Within HSE06, In4AlAs5 (space group I-4, no. 82) is found to have an electron effective mass of 0.05 m_e.

K2HgTe2 (space group I4/mmm, no. 139) was studied in PBEsol, where its electron effective mass equals 0.33 m_e.

Pb2BiNbO6 (space group C2/m, no. 12) was studied in r2SCAN+rVV10, where its electron effective mass equals 0.46 m_e.

Within rVV10, LiScBr4 (space group P2/m, no. 10) (remark: doubtful) is found to have an electron effective mass of 1.25 m_e.

ZrHf2S2Se4 (space group P3m1, no. 156) was studied in HSE06+D3(BJ), where its electron effective mass equals 0.54 m_e.

Within r2SCAN, CsAlS2 (space group Ama2) is found to have an electron effective mass of 0.41 m_e.

Within mTASK, Mg4ZnO5 (space group I4/m, no. 87) is found to have an electron effective mass of 0.39 m_e.

Li2Tl2STe3 (space group C2) was studied in optB88-vdW, where its electron effective mass equals 0.15 m_e.

Within MGGAC, Rb2AuH5 (space group I4mm) is found to have an electron effective mass of 0.94 m_e.

NaLi2Lu3S6 (space group C2/m, no. 12) was studied in vdW-DF-C09 (remark: doubtful), where its electron effective mass equals 0.43 m_e.

Sr2LuAgF8 (space group I4/mmm) was studied in r2SCAN, where its electron effective mass equals 0.58 m_e.

Cs3AgBr4 (space group Pm-3m, no. 221) was studied in PBEsol, where its electron effective mass equals 0.34 m_e.